Computed values

When a neutral In vacancy (site 2 of 2) in Li2In2SiS6 (Cc) (44-atom cell, from the pure elements) is calculated with DFT-LDA (remark: doubtful: it includes the strain energy of another functional's geometry), the ΔE_f is 4.28 eV.
When the neutral Bi vacancy (VBi) (site 2 of 5) in Bi5SbSe2Te7 (P1) (30-atom simulation cell, with respect to the elemental phases) is calculated with rVV10, the ΔE_f is 2.17 eV.
We ran TM on the neutral Ta vacancy (VTa) (site 2 of 2) in tantalum titanium carbide Ta2TiC3 (P-3m1) (48-atom simulation cell, with respect to the elemental phases) (remark: doubtful: it includes the strain energy of another functional's geometry) and found that its ΔE_f is 5.76 eV.
When the neutral P vacancy (VP) (site 3 of 5) in In6P5Sb (P3m1) (36-atom simulation cell, with respect to the elemental phases) is calculated with r2SCAN meta-GGA, the ΔE_f is 2.57 eV.
We ran r2SCAN meta-GGA on neutral antisite Pt on the Sc sublattice (PtSc) in intermetallic ScPt4Al3 (R-3m) (32-atom simulation cell, with respect to the elemental phases) and found that its ΔE_f is 2.46 eV.
When a neutral Al-on-Ga antisite (site 3 of 4) in Ga2AlN3 (Pm) (24-atom cell, from the pure elements) is calculated with DFT-LDA (remark: doubtful: it includes the strain energy of another functional's geometry), the ΔE_f is -1.94 eV.
When the neutral Zn vacancy (VZn) (site 2 of 4) in CdZnSSe (R3m) (48-atom simulation cell, with respect to the elemental phases) is calculated with SOGGA (remark: doubtful: it includes the strain energy of another functional's geometry), the ΔE_f is 3.65 eV.
When neutral antisite Ga on the Al sublattice (GaAl) (site 3 of 3) in indium gallium aluminum arsenide In2Ga2Al3As7 (Cm) (56-atom simulation cell, with respect to the elemental phases) is calculated with PET-OMat-S (machine-learned potential), the ΔE_f is 0.31 eV.
We ran DFT (PBEsol) on the neutral Fe vacancy (VFe) (site 2 of 2) in KFeSSe (P2) (48-atom simulation cell, with respect to the elemental phases) (remark: doubtful) and found that its ΔE_f is 2.50 eV.
When the neutral Zn vacancy (VZn) in intermetallic LaAg2Zn (R-3m) (32-atom simulation cell, with respect to the elemental phases) is calculated with r2SCAN+D3(BJ), the ΔE_f is 1.14 eV.
When neutral antisite Fe on the Pt sublattice (FePt) (site 4 of 4) in intermetallic Zr2FePt9 (P4/mmm) (24-atom simulation cell, with respect to the elemental phases) is calculated with DFT (PBEsol) (remark: not the ground state), the ΔE_f is 0.64 eV.
When neutral antisite Sn on the Ge sublattice (SnGe) (site 1 of 2) in SnSiGe2 (C222) (24-atom simulation cell, with respect to the elemental phases) is calculated with DFT (PBEsol) (remark: doubtful: it relaxed to a cell whose proportions differ from the given one's by over 8%), the ΔE_f is 0.31 eV.